{"compound": "Si", "space_group": "Fd-3m", "system": "Hf substituting for Si at the interstitial-type Frank partial, Burgers vector 1/3⟨111⟩, line along ⟨110⟩, fault plane (111), core structure: 5/7 ring, with every atom fourfold, one defect per 15.4 Å of line", "method": "DFT-r2SCAN", "remark": "this method missed its lab check", "defect–dislocation interaction energy, attraction counted as positive, Fermi energy 0.16 eV above the valence band edge [eV]": 2.15, "defect–dislocation interaction energy, attraction counted as positive, Fermi energy 0.42 eV above the valence band edge [eV]": 2.15}